Computed values

crystal & symmetry & system & functional & remark & result \\
\hline
InAl$_2$P$_3$ & #119 & +2% biaxial (001) strain at constant perpendicular cell length & DFT-LDA & - & calculated smallest direct gap 1.653 eV \\
Zr$_8$AgAuIn$_2$ & #12 & (001)-plane biaxial strain: +3% & HSE06 hybrid DFT & doubtful & energy relative to the unstrained cell 6.314 meV/atom \\
Cd$_5$Hg$_2$S$_6$Se & #44 & +2% [100] uniaxial strain, lateral dimensions fixed & r2SCAN meta-GGA & - & energy relative to the unstrained cell 2.770 meV/atom; uniaxial stress, positive in tension 1.688 GPa \\
LiTl$_2$AlF$_6$ & #225 & - & WC & - & mean electron mass 0.44 electron masses \\
Ca$_3$SeC$_3$ & #187 & (0001)-plane biaxial strain: +1% & PET-MAD-S 1.6+D3(BJ) (machine-learned potential) & - & volume 19.0 Å³ per atom \\
Mg$_2$SnSiO$_6$ & #146 & - & r2SCAN meta-GGA & - & energy of formation -2.64 eV per atom \\
Ta$_5$Nb$_3$ & #123 & - & r2SCAN meta-GGA & - & resistivity at 300 K 18.3 μΩ cm \\
Cs2TiSe3 & Cmcm & - & r2SCAN meta-GGA & doubtful & mean electron mass 0.87 electron masses \\
Y$_6$CrIn$_2$N$_3$ & #12 & - & SOGGA & - & density of states within about 0.4 eV of the Fermi level 0.606 states/eV per atom; spin polarisation near the Fermi level 8.88 %; largest spin moment on one atom 3.762 μB \\
rhombohedral tricalcium silicate & #160 & (10$\bar{1}$0)-plane biaxial strain: -3.6% & r2SCAN meta-GGA & without LO-TO splitting & top optical phonon 1022 cm⁻¹ \\
BePbSb$_2$ & #122 & (100)-plane biaxial strain: -1% & r²SCAN-L & - & calculated band gap 0.00 eV \\
MgRuZn & Imma & - & r2SCAN meta-GGA & - & density 6.732 g/cm³; mean distance to the nearest neighbour 2.664 Å; lattice constant a 5.039 Å; lattice constant b 5.051 Å; lattice constant c 7.395 Å; mean distance from the Ru site to its 12 nearest neighbours 2.771 Å \\